Formula & Space group & Theory & ΔE_mix vs. Pm-3m Ni3Fe and Pm-3m Co3Fe [meV atom⁻¹] & Poisson's ratio from the Hill-averaged bulk and shear moduli & v_L (polycrystal) [km s⁻¹] & Isotropic aggregate V_S [km s⁻¹] & Debye temperature (elastic) [K] \\
\hline
CoNi2Fe & P4/mmm, No. 123 & DFT (PBE) & -10.84 & 0.284 & 6.161 & 3.385 & 503.7 \\